First-principles data

According to PBEsol+D3(BJ), the (001) beta-CsBiS2 surface (P2_1/c, #14) (d_slab = 7.2 Å) (remark: doubtful: it includes the strain energy of another functional's geometry) has a surface energy of 0.43 J/m².

At the MACE-MPA-0 (machine-learned potential) level, Cu_Ni in WCoNi2 (I4/mmm, #139) (1-in-18 replacement) shows a substitution energy of 0.67 eV.